DFT results

r2SCAN+D4 gives a sheet of Sb2Se2S (remark: doubtful) an ionization potential of 5.5 eV. HSE03+SOC gives the (110) facet of tetragonal SnIn2S [I-42d, tetragonal] (6.6 Å film) an ionization potential of 4.6 eV. MS1 predicts that the (010) facet of monoclinic Zn2Mg2Se3Te [Cm, monoclinic] (6.3 Å film) has an ionization potential of 5.9 eV. r2SCAN+rVV10 predicts that a 2D sheet of monoclinic TlMoOCl4 [C2, monoclinic] (2 layers) has an ionization potential of 6.5 eV. PBEsol+D3(BJ) predicts that the (001) facet of monoclinic AlInTe3 [P2_1/c, monoclinic] (11.1 Å film) has an ionization potential of 5.1 eV. HSE predicts that the (001) facet of tetragonal CrRb2Cl4 [I4/mmm, tetragonal] (7.9 Å film) has an ionization potential of 3.0 eV. BLYP+D3(BJ) gives the (100) facet of tetragonal Hg2Mg3Se5 [I-4m2, tetragonal] (6.4 Å film) an ionization potential of 5.0 eV. r²SCAN predicts that a 2D sheet of WAg2Se4 has an ionization potential of 5.3 eV. r2SCAN+rVV10 predicts that a 2D sheet of trigonal MnCa2I6 [P-31m, trigonal] (1 layer) has an ionization potential of 6.5 eV. GGA-PBEsol gives the (100) facet of monoclinic Al3In2N5 [C2, monoclinic] (3.6 Å film) an ionization potential of 5.0 eV. HISS gives the (010) facet of orthorhombic GaIn3P3Sb [Amm2, orthorhombic] (8.4 Å film) an ionization potential of 5.1 eV. GGA-PBEsol predicts that the (010) facet of monoclinic GaInS2 [P2_1/m, monoclinic] (11.0 Å film) has an ionization potential of 4.9 eV. GGA-PBEsol predicts that the (010) facet of monoclinic Ga2In2N3As [Cm, monoclinic] (6.8 Å film) has an ionization potential of 5.1 eV. BEEF-vdW predicts that the (11-20) facet of rhombohedral Ga4BAs4Sb [R3m, rhombohedral] (5.9 Å film) has an ionization potential of 4.9 eV. HSEsol predicts that a film, in (11-20) orientation, of Y2CF2 (about 7 Å thick (on the ordered crystal's own axes)) has an ionization potential of 3.4 eV. PBEsol+D3 gives the (100) facet of tetragonal Ga3NP2 [I-4m2, tetragonal] (5.5 Å film) an ionization potential of 4.9 eV. r²SCAN gives the (11-20) facet of trigonal VMnRbBr6 [P312, trigonal] (10.0 Å film) an ionization potential of 6.2 eV. WC gives the (010) facet of monoclinic AlGa2AsSe3 [Cm, monoclinic] (7.7 Å film) (remark: doubtful: the cells may differ in a second way, such as a distortion that only some of them made, so their differences needn't come from the stated change) an ionization potential of 6.0 eV. rev-vdW-DF2 gives a 2D sheet of orthorhombic SnPb5Se6 [Amm2, orthorhombic] (2 layers) (remark: doubtful) an ionization potential of 4.4 eV. WC gives the (010) facet of monoclinic Sc2Te3 [P2_1/m, monoclinic] (10.1 Å film) an ionization potential of 5.2 eV. HSE gives the (001) facet of monoclinic CuBaBSe3 [C2/m, monoclinic] (14.1 Å film) an ionization potential of 4.9 eV. SCAN gives the (11-20) facet of trigonal SnPb2SeTe2 [P3m1, trigonal] (6.7 Å film) an ionization potential of 4.8 eV. HSE12s predicts that the (11-20) facet of trigonal Zn2BeSe2Te [P3m1, trigonal] (6.0 Å film) has an ionization potential of 6.3 eV. r2SCAN+rVV10 predicts that the (11-20) facet of heterogenite (HCoO2) [R-3m, rhombohedral] (11.4 Å film) has an ionization potential of 5.3 eV.